Simulation summary

According to r2SCAN with HSE06 band edges, C-site Cl (Cl_C) in zincblende CSi (remark: further charges may be stable) has a number of unpaired spins in charge state +3 of 0.00, a number of unpaired spins in charge state +2 of 1 and a number of unpaired spins in charge state +1 of 0.00.

At the r2SCAN with HSE06 band edges level, a C-on-Al antisite defect (C_Al) in rhombohedral Al4C3 (direct coordinates 0 0 0.13, Wyckoff symbol 6c) shows a number of unpaired spins in charge state +1 of 0.00 and a number of unpaired spins in charge state 0 of 1.